DFT results

r²SCAN+rVV10 predicts that the reaction AlCl3 → AlCl2* + Cl* on bare (111) face of copper (slab cell with a surface area of 0.88 nm²) has a partial charge of the reacting Cu atom at the transition state from Bader analysis of 0.06 e, a partial charge of the reacting Al atom at the transition state from Bader analysis of 2.00 e and a partial charge of the reacting Cl atom at the transition state from Bader analysis of -0.54 e.